Simulation summary

[PET-OMat-S (machine-learned potential)] geversite (PtSb2), (111) slab, 3.7 Å slab (remark: doubtful: the cells may differ in a second way, such as a distortion that only some of them made, so their differences needn't come from the stated change): surface energy γ = 0.5 J/m²